Calculated properties

Q: What does N12-SX give for LiScRhSb (F-43m)?
A: The calculated max. energy gap near E_F is 1.431 eV and the calculated energy of the lowest unoccupied state relative to the highest occupied state is 1.431 eV.

Task: estimate the MS-B86bl result for Nb2Si25C27 (I-4m2, #119) (dopant pair: middle) (remark: doubtful: the moment doesn't fit the electron count, so bands are partly filled on this k-mesh).
Answer: calculated max. energy gap near E_F 1.536 eV and calculated energy of the lowest unoccupied state relative to the highest occupied state 0.000 eV